Calculated properties

Within r2SCAN+rVV10, monoclinic Rb₂CoI₄ (P2₁/m, monoclinic) is found to have a largest spin moment on one atom of 2.490 μB.